Simulation summary

At the ωB97M-V/SMD//B3LYP-D4 level, the TS2 structure on the Ge–O cleavage pathway of Ge(OH)3-OGe(OH)3 (a molecular model of GeO2) reacting with HF in water (3 further explicit waters, etchant at 1 mol/L, associative path; at this point: H transfer) shows a Wiberg bond order between the central Ge and the leaving O of 0.46, a central Ge atomic charge (IAO) of 1.78 e and a charge of the departing O atom in the intrinsic atomic orbital basis of -0.84 e.